Calculated properties

Calculations on a P-site vacancy in MgSiAsP in I2₁2₁2₁, No. 24 with r2SCAN with HSE06 band edges (remark: further charges may be stable) yield a photoluminescence linewidth at 300 K for recombination of a conduction-band electron with the defect in charge state +1 of 0.39 eV.

With DD-RSH-CAM, we obtain for Ti replacing Al in wurtzite AlN an emission linewidth at 300 K for hole capture by the 0 charge state of 0.70 eV.

With r2SCAN with HSE06 band edges, we obtain for the Si self-interstitial in reidite (ZrSiO₄) (remark: further charges may be stable) an emission linewidth at 300 K for hole capture by the +2 charge state of 0.80 eV.

Calculations on Se vacancy in příbramite (CuSbSe2) in Pnma (site 4c at 0.12 0.25 0.32) with r2SCAN+rVV10 with HSE06 band edges (remark: further charges may be stable) yield an emission linewidth at 300 K for hole capture by the +1 charge state of 0.26 eV.

Calculations on Ge on B's site in SmBO3 in P-1 (site 2i at 0.02 0.79 0.24) with r2SCAN with HSE06 band edges (remark: further charges may be stable) yield an emission linewidth at 300 K for hole capture by the 0 charge state of 0.89 eV.

With r2SCAN with HSE06 band edges, we obtain for Ge on Mg's site in MgGeTeO6 in P-31c (remark: further charges may be stable) an emission linewidth at 300 K for hole capture by the 0 charge state of 0.63 eV.

With r2SCAN with HSE06 band edges, we obtain for an Al-on-Cu antisite defect in Cu₂Al₂TeS₃ in C2, No. 5 (remark: further charges may be stable) an emission linewidth at 300 K for hole capture by the 0 charge state of 0.45 eV.

Calculations on N vacancy in Mg2GaSbN4 in Pmn21 (site 2a at 0 0.34 0.13) with r2SCAN with HSE06 band edges (remark: further charges may be stable) yield a photoluminescence linewidth at 300 K for recombination of a conduction-band electron with the defect in charge state +2 of 0.49 eV.